Task: estimate the PET-OMat-S (machine-learned potential) result for MgZn4S4Te (space group Imm2).
Answer: min. optical phonon freq. at Γ (imag. as negative) 43.48 cm-1

Q: What does r2SCAN+rVV10 give for W₂NbSe₄Te₂ (space group P3m1)?
A: The E_f is -0.5 eV/atom.

Task: estimate the MACE-MPA-0 (machine-learned potential) result for CrFe₂ZnO₆ (space group R3) (remark: without LO-TO splitting).
Answer: highest optical phonon frequency at Γ 517 cm-1

Task: estimate the r2SCAN+SOC result for InLu₂Si₂ (space group Immm) (remark: doubtful: it includes the strain energy of another functional's geometry).
Answer: E_f -0.6 eV/atom

Task: estimate the r2SCAN+D3(BJ) result for Pt₂Sn₂TaTe₁₀ (space group C2/m).
Answer: cell volume per atom 28 Å3/atom

Task: estimate the r2SCAN+D3(BJ) result for C₁₆H₁₂N₂O₈PtS₄ (space group P1̄) (at 2 GPa).
Answer: CBM effective mass 1.16 m0

Task: estimate the PBEsol result for SnSi₇C₂ (space group Imm2).
Answer: unit-cell edge length a 3.028 Å, lattice parameter b 20.59 Å, lattice constant c 4.865 Å, D_calc 3.716 g/cm^3 and ⟨d_NN⟩ 2.126 Å

Task: estimate the LDA result for MoSi2-type Ti2Pd (space group I4/mmm) (+1.5% uniaxial strain along [001], other dimensions held).
Answer: near-Fermi-level density of states (DOS, window half-width ≈ 0.2 eV) 0.689 states/eV per atom and average electron speed at the Fermi level 3.883 10⁵ m/s

Q: What does PET-OMat-S (machine-learned potential) give for a sheet of NbS2?
A: The min. optical phonon freq. at Γ (imag. as negative) is 181.5 cm-1.

Q: What does r2SCAN+D3(BJ) give for PF3 (space group Ama2) (+1.5% biaxial strain in the (100) plane)?
A: The calculated VBM–CBM gap is 6.2 eV.

Task: estimate the r²SCAN result for Pt₅ScSb (space group P4/mmm).
Answer: cell volume per atom 17 Å3/atom

Task: estimate the PBEsol result for monoclinic Cu₂SiS₃ (at 5 GPa).
Answer: cell volume per atom 16 Å3/atom

Q: What does r²SCAN give for Mo₂Na₈N₄SO₃ (space group P1) (at 7.5 GPa)?
A: The maximum distance from O to its first-shell neighbors is 1.883 Å and the ΔV/V is -12.45 %.

Task: estimate the r2SCAN-L result for AlPt (space group R3̄m).
Answer: near-Fermi-level density of states (DOS, window half-width ≈ 0.2 eV) 0.350 states/eV per atom and average electron speed at the Fermi level 8.577 10⁵ m/s

Task: estimate the LAK result for Ag₄Be₂SiGeTe₈ (space group Amm2) (remark: doubtful: it includes the strain energy of another functional's geometry).
Answer: E_f -0.1 eV/atom

Task: estimate the LDA (VWN) result for PdSrAs (space group P6̄m2) (remark: doubtful: the average over energy may be far from the value at the Fermi level itself, and can even change the other way).
Answer: near-Fermi-level density of states (DOS, window half-width ≈ 0.2 eV) 0.514 states/eV per atom